Calculated properties

Calculations on the third transition state in the aqueous cleavage of the Si-O bond of SiF3-OH by H2PO4⁻ (3 further explicit waters, etchant at 1 mol/L, associative path; at this point: Si-O breaks) with B3LYP-D4/C-PCM yield a Si-O distance (bond to the leaving group) of 2.759 Å and a magnitude of the imaginary frequency of 70 cm-1.
With B3LYP-D4/C-PCM, we obtain for INT3 for the aqueous F⁻ cleavage of the Si-O bond in the Si(OSiH3)F2-OSiH3 cluster model of SiO2 (6 further explicit waters, etchant at 1 mol/L, associative path; at this point: adduct) a Si-O distance (bond to the leaving group) of 1.750 Å.
With B3LYP-D4/C-PCM, we obtain for the second intermediate in the aqueous cleavage of the Si-O bond of Si(NH2)2(OH)-OSiH3 (a cluster model of silicon oxynitride) by F⁻ with NH4⁺ (3 further explicit waters, etchant at 1 mol/L, its parts already together, associative path; at this point: adduct) a Si-O distance (bond to the leaving group) of 1.656 Å.
Calculations on the second intermediate in the aqueous cleavage of the Si-O bond of SiF3-OSi(OH)3 (a cluster model of SiO2) by water (helped by F⁻) (3 further explicit waters, etchant at 1 mol/L, associative path; at this point: adduct) with B3LYP-D4/C-PCM yield a Si-O distance (bond to the leaving group) of 1.701 Å.
Calculations on the intermediate in the aqueous cleavage of the Si-O bond of SiF-O at a bridgehead of the cage Si(OSiH2O)3SiH (a cluster model of SiO2) by H3PO4 (3 further explicit waters, etchant at 1 mol/L, associative path; at this point: adduct) with B3LYP-D4/C-PCM yield a Si-O distance (bond to the leaving group) of 1.674 Å.
With B3LYP-D4/C-PCM, we obtain for the second intermediate in the aqueous cleavage of the Si-O bond of Si(CF3)(OH)2-OSiH3 (a cluster model of a low-k film or a silane's monolayer) by acid hydrolysis with H3O⁺ (3 further explicit waters, etchant at 1 mol/L, associative path; at this point: adduct) a Si-O distance (bond to the leaving group) of 1.831 Å.
With B3LYP-D4/C-PCM, we obtain for the transition state in the aqueous cleavage of the Si-O bond of Si(C(CH3)3)(CH3)2-OSiH3 (a cluster model of a silylated oxide or low-k film) by acid hydrolysis with H3O⁺ (3 further explicit waters, etchant at 1 mol/L, direct path with no adduct; at this point: Si-O forms, Si-O breaks and H transfer) a Si-O distance (bond to the leaving group) of 1.904 Å, a magnitude of the imaginary frequency of 102 cm-1, a Si-O distance (forming bond) of 2.317 Å and an angle between the forming bond and the bond to the leaving group of 168 degrees.
Calculations on the TS2 structure on the Si–O cleavage pathway of Si(OH)3-OSi(OH)3 (a molecular model of SiO2) reacting with HF in water (no further explicit waters, etchant at 1 mol/L, associative path; at this point: Si-O breaks and H transfer) with B3LYP-D4/C-PCM yield a Si-O distance (bond to the leaving group) of 2.543 Å and a magnitude of the imaginary frequency of 96 cm-1.
Calculations on the third transition state for neutral hydrolysis of the Si-O bond of SiF3-OSi(OH)3, a cluster model of SiO2, in pure water (2 further explicit waters, in pure water, associative path; at this point: H transfer) with B3LYP-D4/C-PCM yield a Si-O distance (bond to the leaving group) of 1.822 Å and a magnitude of the imaginary frequency of 544 cm-1.
With B3LYP-D4/C-PCM, we obtain for the first intermediate in the aqueous cleavage of the Si-O bond of Si(OSiH3)2(O⁻)-OSiH3 (a cluster model of SiO2 in an alkali) by water (helped by H3PO4) (3 further explicit waters, etchant at 1 mol/L, associative path; at this point: adduct) a Si-O distance (bond to the leaving group) of 1.676 Å.
Calculations on intermediate 3 for the HF-mediated scission of the Si–O bond in Si(OH)3–OSi(OH)3 (model cluster for SiO2) in water (1 further explicit water, etchant at 1 mol/L, associative path; at this point: adduct) with B3LYP-D4/C-PCM yield a Si-O distance (bond to the leaving group) of 1.992 Å, a Si-F distance (new bond) of 1.674 Å and an angle between the new bond and the bond to the leaving group of 177 degrees.
With B3LYP-D4/C-PCM, we obtain for the first transition state in the aqueous cleavage of the Si-O bond of Si(OH)3-OCH3 (a cluster model of deposited SiO2) by H3PO4 (3 further explicit waters, etchant at 1 mol/L, associative path; at this point: Si-O forms) a Si-O distance (bond to the leaving group) of 1.684 Å, a magnitude of the imaginary frequency of 123 cm-1, a Si-O distance (forming bond) of 2.171 Å and an angle between the forming bond and the bond to the leaving group of 83 degrees.